Within PBEsol ΔSCF on r²SCAN+rVV10 geometries, a C atom (in a molecule with no bond to the surface; bonded to 2 H, O and C) of intact adsorbed BuOH on (0001)-oriented α-Al₂O₃ with its surface hydroxylated to 15.3 bridging OH per nm² (adsorption density 0.73 nm⁻²) is found to have a C 1s binding energy (referenced to the vacuum level of the adsorbate-free surface, calibrated to one measured line) of 291.01 eV.
A C atom (bonded to 2 H, C and S) of intact adsorbed EtSH on hydroxylated monoclinic HfO2(-111), with 2.3 terminal OH, 2.3 bridging OH and 2.3 H2O per nm² (coverage 0.76 per nm²) was studied in HSE06 ΔSCF on r²SCAN+rVV10 geometries (remark: its lab check passed, but had no case like this), where its C 1s binding energy (referenced to the vacuum level of the adsorbate-free surface, calibrated to one measured line) equals 290.64 eV.